[HSE06@PBE] cubic perovskite lithium barium fluoride, +2% uniaxial strain along [001]: calculated smallest direct gap = 8.733 eV [experiment: unstrained LiBaF3 (Pm-3m): band gap 9.8 eV]
[PBEsol] MgHgS2 in P-4m2, -1% uniaxial strain along [001]: longitudinal speed of sound in a polycrystal = 3.995 km/s, transverse speed of sound in a polycrystal = 1.804 km/s, elastic Debye temperature = 210.4 K